Calculated properties

Within HSEsol, CsAsH(010) (C2/m, no. 12) (film thickness 14.1 Å) is found to have an electron affinity (EA) of 2.12 eV.
Within DFT-PBEsol, Ti₂VSi₂Ge(100) (Cmmm, no. 65) (film thickness 10.6 Å) is found to have a density of states within about 0.2 eV of the Fermi energy of 0.684 states/eV per atom.
Within hybrid DFT (HSE06), a (100)-oriented surface of Mg₆AuZn intermetallic (I4/mmm, no. 139) (film thickness 6.8 Å) (remark: doubtful: it includes the strain energy of another functional's geometry) is found to have a specific surface energy of 0.77 J/m2.
Mo₄S₂TeSe₅ (Pm, no. 6) was studied in DFT (LDA), where its harmonic average of the effective mass of holes over crystal directions equals 0.983 m0.
Au8InSn2 (C2/m) was studied in vdW-DF, where its density of states within about 0.4 eV of the Fermi energy equals 0.320 states/eV per atom.
Within hybrid DFT (HSE06), a slab model of the (100) surface of WCo₂Ni intermetallic (~9 Å slab cut parallel to {110} of the tetragonal parent structure, with Ir occupying the outermost Co sites) is found to have a density of states within about 0.2 eV of the Fermi energy of 0.498 states/eV per atom.
A (001)-oriented surface of NbVB (niobium vanadium boride) (I4/mmm, no. 139) (film thickness 6.5 Å) was studied in WC, where its density of states within about 0.2 eV of the Fermi energy equals 0.715 states/eV per atom.
Within r2SCAN+rVV10, BiSb₂GaSe₆ (Cm, no. 8) is found to have a harmonic average of the effective mass of holes over crystal directions of 0.418 m0.
Within ωB97X, a substitutional Bi impurity at the Se site (site 2 of 2) in RbSe (rubidium selenide) (P31m, no. 157) (sublattice concentration 1/18) is found to have a calculated HOMO-LUMO gap of 4.985 eV, a total spin moment per cell of 1 μB and a largest atomic spin magnetic moment of 0.375 μB.
A substitutional Ti impurity at the W site (site 3 of 5) in V₂W₅C₂N₅ (P3m1, no. 156) (6.67% Ti-doped) was studied in HISS, where its density of states within about 0.4 eV of the Fermi energy equals 0.242 states/eV per atom.
W2B3 (Imm2) was studied in rev-vdW-DF2, where its density of states within about 0.2 eV of the Fermi energy equals 0.261 states/eV per atom.
Mn₂Ni₂Co intermetallic (Cm, no. 8) was studied in BEEF-vdW, where its density of states within about 0.4 eV of the Fermi energy equals 1.394 states/eV per atom, its spin polarisation of the electronic states near the Fermi level equals -26.51 % and its largest atomic spin magnetic moment equals 1.410 μB.
A neutral Pd-on-Ge antisite defect (next to 6 Nb and 3 Pd) in NbPdGe (niobium palladium germanide) (P-62m, no. 189) (vs. pure elements, 27 atoms/cell) was studied in r2SCAN+SOC (remark: doubtful: it includes the strain energy of another functional's geometry), where its energy of formation equals 1.28 eV.
A (101)-oriented surface of Y₅Sn₃ intermetallic (I4/mcm, no. 140) (film thickness 8.1 Å) was studied in DFT (r2SCAN), where its specific surface energy equals 0.99 J/m2.
Ba₂SrLaRuZnO₈ (Amm2, no. 38) was studied in hybrid DFT (HSE06), where its crystal density equals 6.416 g/cm^3, its average distance from each atom to its closest neighbor equals 2.137 angstrom, its lattice constant a equals 5.636 angstrom, its lattice parameter b equals 5.613 angstrom, its c-axis lattice parameter equals 13.02 angstrom and its ⟨d_NN⟩ for Sr equals 2.660 angstrom.
W5Cr3N8 (P3m1) was studied in r2SCAN+rVV10, where its density of states within about 0.4 eV of the Fermi energy equals 0.397 states/eV per atom, its spin polarisation of the electronic states near the Fermi level equals 18.50 % and its largest atomic spin magnetic moment equals 1.815 μB.
Within DFT (r2SCAN), a substitutional N impurity at the O site (4-fold site) in NaBiZr₂O₆ (sodium bismuth zirconium oxide) (R3, no. 146) (sublattice concentration 1/18) is found to have a total spin moment per cell of 1 μB and a largest atomic spin magnetic moment of 0.746 μB.
Within DFT-PBEsol, CuZnOS (P3m1) is found to have a lattice constant a of 3.317 angstrom, a c-axis lattice parameter of 5.943 angstrom, a crystal density of 5.189 g/cm^3, an average distance from each atom to its closest neighbor of 2.034 angstrom and a minimum atomic pair distance r_min of 1.977 angstrom.
A (11-20)-oriented surface of Fe₃CoNi intermetallic (R3m, no. 160) (film thickness 6.1 Å) was studied in PET-OMat-S (machine-learned potential) (remark: not the ground state), where its specific surface energy equals 2.38 J/m2.
Within mBEEF, Hf2ZrNbS8 (P-3m1) is found to have a density of states within about 0.4 eV of the Fermi energy of 0.210 states/eV per atom.
A neutral vacant Mo site in MoPd₂ intermetallic (I4/mmm, no. 139) (27-site supercell) was studied in optPBE-vdW, where its density of states within about 0.4 eV of the Fermi energy equals 0.822 states/eV per atom.
Within MGGAC, the (110) surface of MgYCu2 (Fm-3m) (9.3 Å film) is found to have a density of states within about 0.2 eV of the Fermi energy of 0.715 states/eV per atom.
Within SOGGA, WAl (P4/nmm) is found to have a density of states within about 0.2 eV of the Fermi energy of 0.475 states/eV per atom and a mean Fermi velocity ⟨v_F⟩ of 4.241 10⁵ m/s.
Within r2SCAN-L, V₂Mo₂Al₃ intermetallic (R-3m, no. 166) is found to have a volume per atom of 14.5 Å3/atom.